Calculated properties

r2SCAN+D3(BJ) predicts that As$_{\mathrm{i}}$[0] in InAl$_5$PAs$_5$ in P3m1, #156 (48-atom cell, from the pure elements) has a ΔE$_f$ of 3.2 eV.

LDA gives Cu$_{\mathrm{Ga}}$[0] in Sc$_4$Pd$_2$CuGa in R$\bar{3}$m, #166 (32-atom cell, from the pure elements) (remark: doubtful: it includes the strain energy of another functional's geometry) a ΔE$_f$ of 1.1 eV.

DD-RSH-CAM predicts that Ge$_{\mathrm{Zn}}$ in ilmenite-type ZnSiO$_3$ (1 in 8) has a theoretical width of the largest electronic gap close to E$_F$ of 4.810 eV and a theoretical E$_{gap}$ (HOMO-LUMO) of 4.810 eV.

r²SCAN gives Cl$_{\mathrm{i}}$[0] in Cs$_3$CoCl$_5$ in I4/mcm, #140 (36-atom cell) a maximum atomic displacement in the host lattice of 1.435 angstrom.

GGA-PBEsol gives Cl$_{\mathrm{S}}$ (site 2 of 3) in wurtzite-stannite MgCu$_2$SiS$_4$ (1 in 16) a net magnetic moment of the simulation cell (spin only) of 1 Bohr magnetons and a highest spin moment of any atom of 0.248 Bohr magnetons.

mBEEF predicts that the LuCuAs$_2$(100) surface in P4/nmm, #129 (9.5 Å film) has a density of electronic states g(E) within roughly 0.2 eV on either side of the Fermi level of 0.316 states/eV per atom.

r2SCAN+D3(BJ)-ATM gives Cl$_{\mathrm{S}}$ in Ti$_3$S in Cmcm, #63 (1 in 6) a substitution energy of 2.4 eV.

PET-OMat-S (machine-learned potential) predicts that Ni$_2$CuAl$_2$ in R3m, #160 (remark: without LO-TO splitting) has a top zone-centre optical mode of 349 cm⁻¹.

r2SCAN+rVV10 gives Ni$_6$Zn$_2$C in Fm$\bar{3}$m, #225 a density of electronic states g(E) within roughly 0.2 eV on either side of the Fermi level of 0.185 states/eV per atom.

GAM predicts that Sb substituting for Sn (site 2 of 2) in TaPd12Sn3 in P4/mmm (1 in 6) (remark: doubtful: it includes the strain energy of another functional's geometry) has a substitution energy of 0.6 eV.

r²SCAN gives La$_2$RuCo$_3$ in P6$_3$/mmc, #194 a ΔE$_f$ of 0.1 eV/atom.

SOGGA predicts that the YTiIr$_2$Al(100) surface in I$\bar{4}$m2, #119 (4.0 Å film) has an electron work function of 3.9 eV.